{"formula": "β-Si3N4(0001) with 6.0 NH2 and 6.0 NH per nm²", "case": "gain peak (mostly the bend of NH bonded to two Si) in the infrared difference spectrum (after less before, reacting groups only, field normal to the surface, 20 cm-1 line width) of the step N-H* + N-HfCl3* → (N)2HfCl2* + HCl (earlier: HfCl4 binds at N-H and loses Cl as HCl), 1.5 nm² cell", "xc": "r²SCAN+rVV10", "remark": "such values missed their lab check in r2SCAN+rVV10; the product may have lower forms", "harmonic wavenumber [1/cm]": 1193}
{"formula": "gallium(III) phosphide", "case": "silicon-for-gallium substitution neighboring an oxygen-for-phosphorus substitution (Si_Ga–O_P), charge 0, Cs symmetry, local vibrational mode: the highest of 6, shared by the defect's Si and O", "xc": "RPBE at r²SCAN's lattice", "harmonic vibrational frequency (64-site supercell, single k-point) [1/cm]": 834}
{"formula": "amorphous InGaZnO4 with a surface OH density of 6.9 nm⁻²", "case": "band of the Ga-O stretch of OH bonded to Ga (one mode per cell) at the reacting site before the step O-SiH3* + H2O → O-SiH2(OH)* + H2 (earlier: SiH3(NiPr2) binds at O-H and loses NiPr2 as HNiPr2), slab model with a cell area of 1.2 nm²", "xc": "rev-vdW-DF2", "remark": "such values missed their lab check in r2SCAN+rVV10; one small patch, and a learned potential made the glass", "harmonic wavenumber [1/cm]": 587}
{"formula": "zinc-blende ZnS", "sg": "F-43m", "case": "Al on Zn's site next to Na on Zn's site, charge 0, Cs symmetry, local vibrational mode: the 3rd highest of 5 found about its light atoms", "xc": "HSE06 at r²SCAN's lattice", "remark": "the defect has a further local mode, which wasn't calculated", "harmonic vibrational frequency (64-site supercell, single k-point) [1/cm]": 429}
{"formula": "SiO2(101) (α-cristobalite, 4.9 single silanols/nm²)", "case": "band of the Si-O stretch of OH bonded to Si (the higher in wavenumber of 2 such; one mode per cell) at the reacting site after the step O-H* + Hf(MeCp)2Me(OMe) → O-Hf(MeCp)Me(OMe)* + MeCpH, slab model with a cell area of 1.6 nm²", "xc": "rev-vdW-DF2", "remark": "such values missed their lab check in r2SCAN+rVV10; the product may have lower forms", "harmonic wavenumber [1/cm]": 928}
{"formula": "4H-silicon carbide", "case": "interstitial nitrogen atom neighboring a nitrogen-for-carbon substitution (N_i–N_C), 4H polytype, charge +1, Cs symmetry, local vibrational mode: the 4th highest of 5, in a phonon gap", "xc": "DFT (r2SCAN)", "remark": "its lab check passed, but had no case like this", "harmonic wavenumber [1/cm]": 668, "harmonic vibrational wavenumber after double ¹⁴N → ¹⁵N substitution of the defect's two N atoms [1/cm]": 664}
{"formula": "aluminum arsenide", "case": "tellurium-for-arsenic substitution neighboring a silicon-for-aluminum substitution (Te_As–Si_Al), charge 0, C3v symmetry, local vibrational mode: the 2nd highest of 3, mostly of atoms other than the defect's Si, 2-fold degenerate, in a phonon gap", "xc": "DFT (r2SCAN)", "remark": "its lab check passed, but had no case like this", "harmonic wavenumber [1/cm]": 304, "harmonic vibrational frequency (64-site supercell, single k-point) [1/cm]": 300, "harmonic LVM frequency ω with ³⁰Si instead of ²⁸Si as the defect Si atom [1/cm]": 304}
{"formula": "ferroelectric orthorhombic hafnia", "case": "interstitial hydrogen atom neighboring a tantalum-for-hafnium substitution (H_i–Ta_Hf), charge -1, C1 symmetry, local vibrational mode: the 3rd highest of 3", "xc": "RPBE at r²SCAN's lattice", "harmonic wavenumber [1/cm]": 969}